First-principles data

GGA-PBEsol predicts that SnSi2O6 (No. 5) has a ρ of 3.555 g/cc, a mean nearest-neighbour (NN) spacing of 1.659 Å, a cell length a of 9.185 Å, a b of 4.854 Å, a cell length c of 5.676 Å and a β angle of the conventional unit cell of 90.75 degrees. GGA-PBEsol predicts that Ga2NAs (P3m1) has a ρ of 5.700 g/cc, a mean nearest-neighbour (NN) spacing of 2.090 Å, a cell length a of 3.569 Å, a cell length c of 6.032 Å and an average nearest-neighbor distance at the 4-coordinate N site of 2.077 Å.